Simulation summary

## LuNiSi3 (Cmmm)
DFT-HSE06 results
lattice constant a: 3.877 Å
lattice constant b: 20.768 Å
lattice constant c: 3.885 Å

## fluorite-type CoSi<sub>2</sub>
DFT-r2SCAN results
longitudinal speed of sound: 7.73 km/s
transverse speed of sound: 3.95 km/s
Debye temperature: 564 K
experiment: Debye temperature = 520 K (calorimetric, low-temperature specific heat)